Computed values

Crystal, Symmetry, System, Functional, Remark, Result
reaction Ta(N(CH3)2)5* + H* → Ta(N(CH3)2)4* + HN(CH3)2* on N-terminated ε-TaN(10-11), -, -, r2SCAN+rVV10//rev-vdW-DF2, "the same calculation in rev-vdW-DF2 missed its lab check; the barrier may be far too high, as the path may not begin at the reactant's lowest pose; only an estimate, as no saddle converged", activation barrier from the separately adsorbed reactants 1.90 eV
"α-In2Se3-type monolayer In2SSe2 (S-In-Se-In-Se, bottom to top)", -, "relaxed from a polar start, tetrahedral metal below and octahedral metal above", DFT-r2SCAN, not checked against measurements; another form is lower than the polar one, calculated band gap 0.88 eV
isolated slab with 5 metal-atom layers built from bulk Fm-3m HfO2 in the (111) orientation, -, H2O uptake: 2 per 44 Å² per face, r2SCAN+rVV10, "not checked against measurements; the film left that phase as it relaxed, and what it became depends on the search; sensitive to the arrangement of H", mean bond length of O bound to 3 cations (at the face with the lower vacuum level) 2.12 Å; mean Bader charge of O bound to 3 cations (at the face with the lower vacuum level) -1.32 e; mean bond length of O bound to 4 cations (at the face with the lower vacuum level) 2.24 Å; mean Bader charge of O bound to 4 cations (at the face with the lower vacuum level) -1.35 e; mean bond length of OH bound to 1 cation (at the face with the lower vacuum level) 2.01 Å; mean Bader charge of OH bound to 1 cation (at the face with the lower vacuum level) -0.66 e
ordered Mg0.75Cd0.25Te, "P-43m, no. 215", "Ru(Cd) center, alloy with an ordered atomic arrangement", DFT-HSE06, -, "distance from the Ru atom to its nearest neighbour, Te (charge +2) 2.54 Å; displacement of the Ru atom from the lattice site (charge +2) 0.01 Å; distance from the Ru atom to its nearest neighbour, Te (charge -1) 2.74 Å; displacement of the Ru atom from the lattice site (charge -1) 0.01 Å"
(001)-oriented polar orthorhombic Hf0.5Zr0.5O2 (space group Pca2_1) between short-circuited nitrogen-terminated TiN(111) electrodes, -, "ordered-alloy film of 8 cation layers, rocksalt TiN strained to the film lattice, monodomain with sharp interfaces, P relative to cubic fluorite, 1/2 H added per outermost cation at the top interface, P directed toward the top electrode", PBEsol on r2SCAN+rVV10 geometries, not checked against measurements; an electrode reconstructed; an electrode reconstructed in the reference capacitor; includes any change in the interface's reconstruction, "energy change from the stoichiometric interface (relative to H2 at 0 K, uncorrected) -0.72 eV per H added"
α-Al2O3, R-3c, "Ge on Al's site next to Zr on Al's site, in its lowest form at each charge", DFT-HSE06, not checked against measurements, "relaxation volume (charge -2, Fermi level at the valence band top) 28.8 Å³; relaxation volume (charge -2, Fermi level at the conduction band bottom) 12.3 Å³; slope of the formation energy with tensile biaxial strain in the (001) plane (charge -2, Fermi level at the valence band top) -1163 meV/%; slope of the formation energy with tensile strain under uniaxial stress along [100] (charge -2, Fermi level at the valence band top) -408 meV/%"
baddeleyite (ZrO2), -, "Ca(Zr)-H(i) pair, in the q = -1 charge state", DFT-r2SCAN, -, "Bader charge of O (one atom 3.1 Å from the defect's centre) -1.36 e; Bader charge of Zr (one atom 3.1 Å from the defect's centre) 2.67 e; Bader charge of O (mean over 2 atoms 3.2 Å from the defect's centre, the lower in value of 2 sorts there) -1.35 e; Bader charge of O (one atom 3.2 Å from the defect's centre, the higher in value of 2 sorts there) -1.30 e; Bader charge of Zr (one atom 3.3 Å from the defect's centre) 2.64 e; Bader charge of O (one atom 3.6 Å from the defect's centre) -1.36 e"
diamond cubic Si, "Fd-3m, no. 227", "Te(Si)-F(i) pair, charge 0, spin 1/2, about C3v symmetry, nucleus: Si with 3 Si at 2.34 Å and 1 Te at 2.61 Å, with the most spin, mean of 3 alike", DFT-HSE06, the cell is far too small for this state; sensitive to the k-mesh; the isotropic part lacks core polarization, principal ²⁹Si hyperfine value (smallest in size) -1.35 MHz; principal ²⁹Si hyperfine value (middle in size) -1.55 MHz; principal ²⁹Si hyperfine value (largest in size) -20.0 MHz
(101) surface of α-cristobalite SiO2 with 4.9 Q³ silanols/nm², -, "band of the bend of OH bonded to Si (the 2nd highest in wavenumber of 3 such; one mode per cell) at the reacting site after the step O-H* + Si(nPr)(OMe)3 → O-Si(OMe)3* + C3H8, 1.6 nm² supercell", r2SCAN+rVV10, not checked against measurements; the product may have lower forms, "infrared intensity (per cell, field normal to the surface) 10 km/mol"
non-crystalline In–Ga–Zn oxide with [In]:[Ga]:[Zn] = 2:3:1, -, "O atom (bonded to 1 In and 2 Ga at 1.93 to 2.17 Å), quenched, defect-free, sample ID 4", DFT-r2SCAN, such values missed their lab check; a learned potential made the glass, quadrupole coupling C_Q of ¹⁷O 1.95 MHz; field-gradient asymmetry η 0.85
stepped Mo(110) surface with a single Hf adatom at a close-packed step, -, -, DFT-PBEsol, the same calculation in r2SCAN+rVV10 missed its lab check on metal adatoms, "adsorption energy at the step's foot, from the free atom (negative if bound) -7.700 eV"
"acetic acid adsorbed on Cu(100), with half a layer of Cl in fourfold hollows (c(2×2))", -, "molecular adsorption, coverage 0.99 nm⁻²", vdW-DF2, not checked against measurements, adsorption energy (negative if bound) -0.30 eV
ordered Ga0.5Al0.5Sb, "P-4m2, no. 115", "Ir(Al) center, atomically ordered alloy, growth limit most favourable to defect formation, iridium and aluminum chemical potentials of -1.59 and -0.48 eV, respectively, measured from the elements", r2SCAN+rVV10 with HSE06 band edges, not checked against measurements, formation energy with Fermi level at valence band top (charge -1) 4.13 eV; formation energy with Fermi level at valence band top (charge -2) 5.25 eV; formation energy with Fermi level at valence band top (charge -3) 6.90 eV
amorphous In-Ga oxide (In:Ga = 1:5), -, "Ga atom (bonded to 4 O and 1 H; to 4 O without the defect; 1.76 Å from the defect) at an O vacancy holding one H (charge +1; as H on metal; the missing O was bonded to 3 Ga; nearest metals Ga at 1.8 Å, Ga at 2.0 Å, Ga at 2.1 Å, Ga at 3.1 Å and Ga at 3.6 Å)", LAK on r2SCAN geometries, such values missed their lab check; a learned potential made the glass, quadrupole coupling C_Q of ⁷¹Ga -20.4 MHz
As dangling bond (back-bonded to two Ga and one In) near the Al2O3/In0.5Ga0.5As(110) interface, -, "1.0 Å into the In0.5Ga0.5As from interface 1, the upper (110) face of In0.5Ga0.5As against Al2O3, total charge 0, reaction: As• + H2O → As-OH + H", HISS, "one path at one site in one model; the released atom ends up bonded, not free; an end point may not be fully relaxed; the climb out of an intermediate well exceeds this barrier; more than one step, with one saddle converged; not checked against measurements", reverse barrier 0.52 eV
diffusion of the interstitial N along the coincidence interface of Al3Sc(111) with N-terminated TiN(111), -, "periodic interface cell with 1:4 surface cells, 0° between the lattices, TiN strain -3.4% × -3.4%", DFT-r2SCAN, this method missed its lab check; an idealized interface, "migration barrier (along [10-1]) 0.32 eV; migration barrier (along [-12-1]) 0.32 eV; migration barrier in the easiest direction minus the bulk's -0.74 eV; migration barrier in the easiest direction minus the bulk's, plus the segregation energy -0.97 eV"